{"compound": "NiO", "space_group": "Fm-3m", "method": "r²SCAN+rVV10", "K0 [GPa]": 224, "observed": "bulk modulus = 191 GPa"}
{"compound": "Bi1 Ca1 Li1", "space_group": "Pnma, No. 62", "method": "r²SCAN+rVV10", "K0 [GPa]": 35}